- tetragonal lithium metaborate, H in an interstitial position: r2SCAN relaxation volume of one H interstitial 17.0 Å3, total magnetic moment of the cell with one extra H atom relative to the pristine cell 1 Bohr magnetons
- 10^19 cm⁻³ Li-doped ZnTe from growth at 900 °C and anion share 1: VASP (PBEsol) log₁₀ of the free-hole density nh in cm⁻³ 19.41, acceptor ionization energy 0.0447 eV, supersaturation of the dopant -0.597 eV
- rhombohedral InYO₂ (#166): r2SCAN net magnetic moment μ 0.00 μB/atom
- calcite-type gallium orthoborate (#167): r2SCAN+rVV10, averaged at 300 K mean hole effective mass mh* 2.38 m₀
- ThPtGe3 (I4mm): r2SCAN+rVV10 E_f -0.62 eV per atom
- 10^19 cm⁻³ Zn-doped GaSb from growth at 650 °C and anion share 0.3: VASP (PBEsol) log₁₀ of the free-hole density nh in cm⁻³ 19.63, acceptor ionization energy 0.0105 eV, base-10 logarithm of the compensating charge per cubic centimeter 14.98, log10 of the solubility limit in cm⁻³ 20.60, supersaturation of the dopant -0.644 eV
- trigonal Cs₃YAs₂O₇ (#156): r2SCAN density ρ 4.82 g/cm3, energy above the convex hull of competing phases -4 meV atom⁻¹, cohesive energy 4.64 eV per atom
- Be-doped (10^18.8 cm⁻³) GaAs alloyed with 20% GaP and grown at 1000 °C with an anion share of 0.65: VASP (PBEsol) log₁₀ of the free-hole density nh in cm⁻³ 18.80, supersaturation of the dopant -0.945 eV
- Sr2CeO4 (Pbam): r2SCAN (on a learned potential's structures, which DFT didn't relax again where its forces were small, with any size correction from that potential's own relaxations) Em(Cu_i) 0.93 eV
- monoclinic Ga₃ZnRh₂Er₂ (#8): r2SCAN energy above the convex hull of competing phases 33 meV atom⁻¹, density of states at the Fermi level 0.52 per eV per atom
- Ba2NiSi (P-6m2): r2SCAN E_f -0.31 eV per atom
- strained Ru/Co₃/Ru₁/Ag₁ heterostructure (ε = +0.5%): PBEsol strain energy per unit area of the magnetic layer and its cap 2.04 J/m2
- CsLu2In8 (P4/mmm), (001) surface: PBE surface energy 0.21 J/m2
- orthorhombic Ti₂NdKO₆ (#38): r2SCAN E_f -3.25 eV per atom
- tetragonal Ru₂ThGe₂ (103) (#139): r2SCAN surface energy 1.53 J/m2
- rhombohedral Dy₂CBr₂ (#166): optB86b-vdW E_f -1.38 eV per atom
- solid solution of 10 mol% CdTe in ZnTe, P-doped at a level of 10^17.05 cm⁻³, grown under hydrogen (10^0 bar, 900 °C, anion share 0.4) and thermally annealed at 400 °C: our DFT code (r2SCAN) (remark: an upper limit) base-10 logarithm of the compensating charge per cubic centimeter 12
- LaNi2Ge2 (I4/mmm), (103) surface, no spin: r2SCAN surface energy 1.05 J/m2
- CuAlGeTe4 (I-4): r2SCAN+rVV10 E_f -0.25 eV per atom
- Rb2LiBi (Cmcm): r2SCAN+rVV10 density ρ 3.97 g/cm3, energy above the convex hull of competing phases 1 meV atom⁻¹, cohesive energy 2.00 eV per atom
- tetragonal Ir₂LaGe₂ (#129): r2SCAN net magnetic moment μ 0.00 μB/atom
- tetragonal Ga₃NiBa (#107): r2SCAN density ρ 6.50 g/cm3, energy above the convex hull of competing phases 119 meV atom⁻¹, cohesive energy 3.43 eV per atom, density of states at the Fermi level 0.55 per eV per atom
- Ba4ZnO2N2 (I4/mmm), (110) surface: r2SCAN+rVV10 depth of the valence band maximum below the vacuum level in semilocal DFT 2.50 eV, semi-local DFT electron affinity (EA) 1.85 eV
- tetragonal Ni₂YSi₃ (#139): r2SCAN density ρ 5.36 g/cm3, cohesive energy 5.28 eV per atom, density of states at the Fermi level 0.47 per eV per atom